Task: estimate the TASK result for GaBN2 [P-6m2] (at 3 GPa).
Answer: conduction-band effective mass 0.59 mₑ

Task: estimate the r2SCAN result for LiAlTi₂O₆ [Pmm2].
Answer: lattice parameter a 3.302 angstrom, b-axis lattice constant 8.499 angstrom, length of lattice vector c 4.572 angstrom, density 2.921 g/cm³ and average nearest-neighbour interatomic distance 1.795 angstrom